First-principles data

Formula; Symmetry; Case; Method; Cutoff frequency for 50% of the phonon heat transport in 100 nm grains [cm⁻¹]; Cutoff frequency for 90% of the phonon heat transport in 100 nm grains [cm⁻¹]
SrCaZnSbAs; Cmc21; at 600 K; r2SCAN+rVV10; 53; 117
AgGeInSe4; I-4; evaluated at temperature T = 300 K; r2SCAN+rVV10; 31; 62
BCa3O3P; P63/mmc; evaluated at temperature T = 300 K; DFT (r2SCAN); 98; 226
Ba2GdInSe5; Cmc21; evaluated at temperature T = 300 K; r2SCAN+rVV10; 44; 100
CrMnO6Y2; P21/c; evaluated at temperature T = 600 K; r2SCAN+U; 89; 335
Ba2Zr7O16; R-3; at 600 K; DFT (r2SCAN); 77; 220
MgCO3; P321; at 300 K; DFT (r2SCAN); 138; 252
ilmenite-type zinc metasilicate; -; evaluated at temperature T = 300 K; DFT (r2SCAN); 115; 448